First-principles data

Compound & Space group & Case & Functional & Remark & Result \\
\hline
system of two uncharged Te atoms in free space & - & lowest electronic state found, interaction energy divided by the bare nuclear Coulomb repulsion & scalar-relativistic r2SCAN & not checked against measurements & screening function at an interatomic distance of 0.35 Å 0.0879; screening function at an interatomic distance of 0.4 Å 0.0705; screening function at an interatomic distance of 0.45 Å 0.0573; screening function at an interatomic distance of 0.5 Å 0.0471; screening function at an interatomic distance of 0.6 Å 0.0319; screening function at an interatomic distance of 0.7 Å 0.0220 \\
Ba1 Bi2 Pd2 & P21/m, No. 11 & after r2SCAN structural relaxation, unit cell with b < a < c & r2SCAN + Boltzmann transport with a constant mean free path & this method missed its lab check; without dispersion, so weakly bound layers or chains may lie too far apart; the bands' parts of the mean Hall coefficient nearly cancel, so unequal scattering could change even its sign; so anisotropic that a polycrystal's value can lie far from the mean & 295 K ordinary Hall coeff. (low field, avg. over directions, − for electrons, + for holes) 0.767 ×10⁻¹⁰ m³/C \\